## TaZr4C4 (space group I4/m), (1 0 0) slab, d_slab = 14.5 Å
DFT (r2SCAN) results
average nearest-neighbor distance: 2.181 Å
distance between the top and bottom atomic planes of the slab: 13.80 Å
minimum atomic pair distance r_min: 2.016 Å

## Bi2Ge2O7 (space group C2/m), (1 1 0) slab, d_slab = 5.7 Å
hybrid DFT (HSE06) results
average nearest-neighbor distance: 1.824 Å
distance between the top and bottom atomic planes of the slab: 4.165 Å
minimum atomic pair distance r_min: 1.722 Å